Computed values

We ran LDA on a phosphorus-for-boron substitution in hexagonal VB₂ (1 in every 16 substituted) and found that its density of electronic states g(E) within roughly 0.4 eV on either side of the Fermi level is 0.451 states/eV per atom.